Task: estimate the r2SCAN+rVV10 result for the band of the Si-H stretch of SiH bonded to three Si (one mode per cell) at the reacting site after the step SiH3CH3(g) → SiH2CH3* + H* (at neighbouring atoms of two dimers in one row (bare Si and bare Ge)) on bare Si(001)-2×1 (in-plane cell area of 2.4 nm²) (remark: the product may have lower forms).
Answer: harmonic frequency 2144 1/cm, anharmonic wavenumber estimated from a Morse potential 2063 1/cm and ν̃_harm with H replaced by ²H 1542 1/cm

Q: What does r²SCAN give for Mg on Si's site next to N on O's site in α-quartz SiO2 in P3221 (charge +1, C1 symmetry, local vibrational mode: the only one, mainly a stretch of O-N) (remark: its lab check passed, but had no case like this)?
A: The harmonic vibrational frequency is 1448 1/cm, the harmonic frequency ω with nitrogen-15 substituted for the defect's nitrogen-14 atom is 1421 1/cm and the ¹⁸O-labelled mode wavenumber in the harmonic approximation (label replacing one ¹⁶O at 1.26 Å from the N of the defect) is 1413 1/cm.